Simulation summary

## hydroxylated (0001) surface of hexagonal La$_2$O$_3$ with 10.0 OH groups per nm², reaction Ru(dmbd)(CO)3 → RuC9H10O3* (in which the surface's O-H bond parts; Ru(dmbd)(CO)3 = tricarbonyl(2,3-dimethylbutadiene)ruthenium), lateral cell area: 1.20 nm²
r2SCAN+rVV10 results
remark: not checked against measurements; the slab has a lower form; the surface has many forms, and lower ones may exist
ΔE$_r$ for forming the adsorbed products from the non-interacting reactants: -1.31 eV

## clean TiN(100), reaction Mo(cht)(CO)3 → C10H7MoO3* + H* (by C-H scission, on the surface's metal atoms; Mo(cht)(CO)3 = tricarbonyl(cycloheptatriene)molybdenum) at a full inhibitor layer of pyridine (bound by pyridine → C5H4N* + ½ H2; 4.5 per nm²), lateral cell area: 1.78 nm²
r2SCAN+rVV10 results
remark: not checked against measurements; a higher saddle may lie on the way; its electronic state is in doubt
activation barrier relative to the adsorbed state: 3.12 eV

## bare W(110) surface, reaction [C4H9S]* + ZrCp(NMe2)3 → NMe2* + [C4H9S]Zr(C5H5)(NMe2)2 (ZrCp(NMe2)3 = (cyclopentadienyl)tris(dimethylamido)zirconium) at a full inhibitor layer of butanethiol (bound by BuSH → C4H9S* + ½ H2; 6.1 per nm²), 1.48 nm² supercell, gas pressure 10 Pa
transition-state theory on r2SCAN+rVV10 results
remark: not checked against measurements; an inhibitor lifts off the surface, over an unknown barrier; from a constrained structure, not a true saddle; with estimated vibrations
log10(ν / s⁻¹) of the reaction out of the adsorbed state at 250 °C: 8.0
log10 k$_{fwd}$ (k$_{fwd}$ in s⁻¹, adsorbed reactant) at 250 °C: -75.3

## amorphous SiO$_2$ surface with an OH density of 4.1 nm⁻², reaction O-[C3H9Si]* + Mn(iPr-amd)2 → O-Mn(iPr-amd)* + [C3H9Si]iPr-amd (Mn(iPr-amd)2 = bis(N,N'-diisopropylacetamidinato)manganese) at a full inhibitor layer of (dimethylamino)trimethylsilane (bound by SiMe3(NMe2) + H* → SiC3H9* + C2H7N; 2.8 per nm²), lateral cell area: 1.45 nm²
r2SCAN+rVV10 results
remark: an unconfirmed saddle; one patch of a glass that a learned potential made; the slab has a lower form
reacting Si-N distance at the transition state: 2.59 Å
reacting Mn-O distance at the transition state: 2.32 Å
reacting Si-O distance at the transition state: 1.81 Å
smaller reactive Mn-N separation at the transition state: 2.11 Å
d$_{long}$(Mn-N) of the reacting pairs at the TS: 2.36 Å

## bare Ir(111) surface, tricarbonyl(trimethylenemethane)ruthenium adsorbed on a full inhibitor layer of aniline (bound by aniline → aniline*; 1.3 per nm²), less one molecule per cell,, lateral cell area: 1.59 nm²
transition-state theory on optB88-vdW//r2SCAN+rVV10 results
remark: not checked against measurements; with estimated vibrations
activation energy of non-dissociative desorption at 250 °C (Arrhenius): 2.77 eV
log10 of the rate constant for non-dissociative desorption in s⁻¹ at 150 °C: -14.1
log10 of the rate constant for non-dissociative desorption in s⁻¹ at 250 °C: -7.8
log10 of the rate constant for non-dissociative desorption in s⁻¹ at 350 °C: -3.5

## bare amorphous Al2O3, reaction [C6H6N]* + HfCl4 → Cl* + [C6H6N]HfCl3 at a full inhibitor layer of aniline (bound by aniline → C6H6N* + H*; 2.7 per nm²), 1.11 nm² cell, gas at 10 Pa
transition-state theory on ωB97M-V//r2SCAN+rVV10 results
remark: not checked against measurements; from a constrained structure, not a true saddle; one patch of a glass that a learned potential made; the products lie above the transition state; with estimated vibrations
Arrhenius activation energy of the reaction from the adsorbed state at 250 °C: 0.79 eV
log10 k$_{fwd}$ (k$_{fwd}$ in s⁻¹, adsorbed reactant) at 250 °C: 5.5
log10 of the reactive sticking probability at 250 °C: -2.1

## amorphous MoO3 with 4.1 OH per nm² (a model of molybdenum's native oxide), reaction O-H* + HfCl4 → O-HfCl3* + HCl at a full inhibitor layer of bis(dimethylamino)dimethylsilane (bound by SiMe2(NMe2)2 + H* → SiC4H12N* + C2H7N; 2.0 per nm²), 1.46 nm² cell, gas at 10 Pa
transition-state theory on HSE06-D3(BJ)//r2SCAN+rVV10 results
remark: not checked against measurements; from a constrained structure, not a true saddle; one patch of a glass that a learned potential made; the products lie above the transition state; the top may be a constrained point on the way into the layer; with estimated vibrations
Arrhenius activation energy of the reaction from the adsorbed state at 250 °C: 0.26 eV
log10 k$_{fwd}$ (k$_{fwd}$ in s⁻¹, adsorbed reactant) at 250 °C: 10.6
log10 of the reactive sticking probability at 250 °C: 0.0

## amorphous HfO2 with 6.7 OH per nm², reaction O-H* + HfCpCl3 → O-HfCl3* + CpH (HfCpCl3 = trichloro(cyclopentadienyl)hafnium) at a full inhibitor layer of butanethiol (bound by BuSH + OH* → C4H9S* + H2O; 3.3 per nm²), less one molecule per cell,, 1.19 nm² cell, gas at 10 Pa
transition-state theory on rev-vdW-DF2//r2SCAN+rVV10 results
remark: not checked against measurements; one patch of a glass that a learned potential made; with estimated vibrations
log10 k$_{fwd}$ (k$_{fwd}$ in s⁻¹, adsorbed reactant) at 250 °C: -0.9

## bare WC(0001), ending in W, reaction Ru(tmm)(CO)3 → Ru(tmm)(CO)2* + CO* (Ru(tmm)(CO)3 = tricarbonyl(trimethylenemethane)ruthenium), 0.88 nm² cell
optB88-vdW//r2SCAN+rVV10 results
remark: not checked against measurements
ΔE$_r$ for forming the adsorbed products from the non-interacting reactants: -5.32 eV

## (2×1)-reconstructed Si$_{0.5}$Ge$_{0.5}$(100) with each dimer atom capped by one H, reaction GeCl4 → GeCl3* + Cl* (opening one of the surface's Si-Ge bonds), lateral cell area: 1.22 nm²
optB88-vdW//r2SCAN+rVV10 results
remark: not checked against measurements; one random arrangement of the alloy; other bonds change too
ΔE$_r$ for forming the adsorbed products from the non-interacting reactants: 0.01 eV

## bare Cu(111) surface, Si(NCO)4 adsorbed on a full inhibitor layer of butanethiol (bound by BuSH → C4H9S* + ½ H2; 6.1 per nm²), less one molecule per cell,, 1.48 nm² supercell, gas pressure 10 Pa
transition-state theory on rev-vdW-DF2//r2SCAN+rVV10 results
remark: not checked against measurements; with estimated vibrations
log10 θ$_{eq}$ of the intact molecule at 250 °C, neglecting reactions: -8.9

## bare Mo(110) surface, reaction MoF6 → MoF5* + F* at a full inhibitor layer of butanethiol (bound by BuSH → C4H9S* + ½ H2; 5.9 per nm²), 1.54 nm² supercell, gas pressure 10 Pa
transition-state theory on rev-vdW-DF2//r2SCAN+rVV10 results
remark: not checked against measurements; each molecule is taken to wait as the bound ion; from a constrained structure, not a true saddle; the adsorbed precursor is ionized, so this holds only at about one per cell; the inhibitors move aside, over an unknown barrier; the top may be a constrained point on the way into the layer; with estimated vibrations
log10 k$_{fwd}$ (k$_{fwd}$ in s⁻¹, adsorbed reactant) at 400 °C: -1.2